Calculated properties

amorphous In-Ga-Zn oxide (In:Ga:Zn = 2:3:1), O atom (bonded to 2 In, 1 Ga and 1 Zn at 1.87 to 2.23 Å), defect-free, quenched sample 8
functional: r2SCAN with semicore states
remark: such values missed their lab check; a learned potential made the glass
oxygen-17 quadrupolar coupling C_Q: 2.83 MHz